DFT results

At the HISS level, ZrSe2 (space group Pbca) shows a computed band gap of 1.7 eV. Experimentally, ZrSe2 (phase not stated) has a band gap of 1.2 eV (single crystal, 298 K, indirect, E perpendicular to c, optical transmission).
At the HSE06+D3(BJ) level, InAlSe3 (space group C2/m) shows an E_form of -0.7 eV per atom.
According to GGA-PBEsol, ZrVGa (space group I4/mmm) has an elastic constant C33 of 268.6 GPa, an elastic constant C44 of 90.71 GPa and a Poisson's ratio (Hill) of 0.293.
At the r²SCAN+rVV10 level, Sr2MnZnO2Se2 (space group Cm) shows a V/N of 21 Å³ per atom.
At the r²SCAN level, ordered Cd0.4Zn0.6O (space group Cm) shows a lowest zone-center optical phonon frequency (negative if imaginary) of 55.12 cm⁻¹.
According to rVV10, CaZnSi (space group I41md) has a density of states within about 0.2 eV of the Fermi energy of 0.462 states/eV per atom.
At the GGA-PBEsol level, ZnTiN2 (space group P3m1) (on the lattice of ZnHfN2) shows a computed Eg (direct) of 1.227 eV.
According to r²SCAN, HfAgZn4 (space group P4/mmm) has a density of states within about 0.2 eV of the Fermi energy of 0.334 states/eV per atom, an unscreened plasma energy averaged over polarisation directions of 5.764 eV, a basal-plane Drude plasma energy ħω_p of 6.385 eV, an unscreened plasma frequency along c of 4.257 eV, an orientationally averaged ρλ figure of merit of 12.05 10⁻¹⁶ Ω m² and an ab-plane ρ × λ of 9.829 10⁻¹⁶ Ω m².
According to DD-r²SCANH, NaCaLuF6 (space group P3) has a computed band gap of 13.1 eV.
According to GGA-PBEsol, Nb2W3Ta4 (space group P-3m1) has a lowest zone-center optical phonon frequency (negative if imaginary) of 93.17 cm⁻¹.
According to GGA-PBEsol, VAu2 (space group I4/mmm) (remark: not the ground state) has a density of states within about 0.2 eV of the Fermi energy of 1.136 states/eV per atom, a ⟨vF⟩ of 2.056 10⁵ m/s, a spin polarisation of the electronic states near the Fermi level of 74.20 % and a maximum local spin moment of 1.552 μB.
According to GGA-PBEsol, powellite (CaMoO4) has a unit cell dimension a of 5.210 Å, a cell length c of 11.31 Å, a density ρ of 4.329 g/cm3, a nearest-neighbor distance averaged over all atoms of 1.887 Å and an average distance from Ca to its 8 nearest neighbors of 2.439 Å. In experiments on it, a = 5.223, c = 11.43 Å (scheelite type) and the density is 4.35 g/cm³.